orthorhombic AsZn, (100) facet, outermost layer As, subsurface Zn, from the bulk band edges by HSE06 → E_vac − E_CBM 4.29 eV
β-O3W in Pbcn, #60, (010) facet, outermost layer O, subsurface WO, from the bulk band edges by r2SCAN → E_vac − E_CBM 6.30 eV; vs measured: O3W (P21/c): electron affinity 6.4 eV
As2CaGa2 in P6_3/mmc, #194, (0001) facet, outermost layer Ga, subsurface As, from the bulk band edges by r2SCAN → E_vac − E_CBM 3.81 eV
Al5In3O12 in Ia-3d, #230, (100) facet, outermost layer half a layer of InAl, subsurface 2 O, from the bulk band edges by r2SCAN → E_vac − E_CBM 4.29 eV
BaO5Ti2 in C2, #5, (100) facet, outermost layer O, subsurface Ba, from the bulk band edges by HSE06 → E_vac − E_CBM 3.27 eV
H2O14PdS4 in P2_1/c, #14, (101) facet, outermost layer O (out of SO3), subsurface H, SO (out of SO3), half a layer of O, half a layer of O, O, half a layer of O, 2 O (out of SO3), S, H, Pd, S, SO2 (out of SO3) and 2 O, from the bulk band edges by r²SCAN+rVV10 → E_vac − E_CBM 5.61 eV
Ba2Mg2P3 in C2/m, (100) surface, ending in Ba over P, from the bulk band edges by HSE06 → E_vac − E_CBM 0.84 eV
O5Se2Sr in P-1, #2, (010) facet, outermost layer O, subsurface O and O, from the bulk band edges by r2SCAN → E_vac − E_CBM 3.63 eV
H-type La2Si2O7 in P-1, (001) surface, ending in O over LaO3, from the bulk band edges by HSE06 → E_vac − E_CBM 0.54 eV
Ag2PtF6 in R-3, (01-12) surface, ending in F over Ag, from the bulk band edges by r²SCAN+rVV10 → E_vac − E_CBM 5.35 eV
double perovskite BaCo2O5Y in Pmma, #51, (101) facet, outermost layer half a layer of O, subsurface O and O, from the bulk band edges by r2SCAN → E_vac − E_CBM 3.94 eV
Al2Ba3N4 in Pnna, #52, (100) facet, outermost layer 2 Ba, subsurface 2 N and 2 N, from the bulk band edges by r2SCAN (remark: The ionisation energy lies outside the usual range, so it may be wrong) → E_vac − E_CBM -0.81 eV
Ag2CdSSe3Sn in Cm, #8, (11-2) facet, outermost layer Ag, subsurface S, from the bulk band edges by r²SCAN+rVV10 → E_vac − E_CBM 5.36 eV
C5H4N2O5Pb in P21/c, (10-1) surface, ending in H (out of CHN) over half a plane of Pb2H2O2, CN (out of CHN) and H2O2, from the bulk band edges by r²SCAN+rVV10 → E_vac − E_CBM 3.04 eV
BaGa2Sb2 in Pnma, (201) surface, ending in Sb over Ba and Ga, from the bulk band edges by HSE06 → E_vac − E_CBM 3.46 eV
BeMgP4Sn2 in I-4, #82, (101) facet, outermost layer half a layer of Mg, subsurface P, from the bulk band edges by r2SCAN → E_vac − E_CBM 3.52 eV